r2SCAN+rVV10 gives the etch step (*N)SiF3 + HCl(g) + H2O(g) → *NH + H2O(g) + SiClF3(g) (HCl breaking the last Si-N back bond, with H2O as the proton's relay; once the site has reacted with 2 HF; the site also has a dative bond) on β-Si3N4(0001) with surface densities of 6.0 NH2/nm² and 6.0 NH/nm² (1.50 nm² cell) (remark: a proton is already shared or passed in the adsorbed state; the reference surface relaxed to a lower form) a zero-point correction to the co-adsorption energy of both molecules before reaction of 0.28 eV. r2SCAN+rVV10 gives the etch step *AlF2 + *O + HF(g) + H2O(g) → *AlF2-F + *O-H + H2O(g), where F is shared with Al (HF splitting its H-F bond over AlF2 and O, with H2O as the proton's relay) on amorphous Al2O3 with an areal fluorine density of 7.2 atoms/nm² (at a site with one Al that starts bonded to F at 1.65, F at 1.72, O at 1.79 and O at 1.82 Å, 1.11 nm² cell) (remark: one patch of a glass that a learned potential made; one site of one small amorphous model; the surface is metastable, as it has a lower form) a zero-point correction to the co-adsorption energy of both molecules before reaction of 0.19 eV. r2SCAN+rVV10 gives the etch step *Al + *NH + HCl(g) + H2O(g) → *Al-Cl + *NH-H + H2O(g) (HCl splitting its H-Cl bond over Al and NH, with H2O as the proton's relay) on AlN(10-10), with one OH on each top Al and one H on each top N (0.93 nm² cell) (remark: the surface is metastable, as it has a lower form) a zero-point correction to the co-adsorption energy of both molecules before reaction of 0.15 eV and a zero-point correction to the reaction energy (from the separated reactants to the separated products) of 0.14 eV.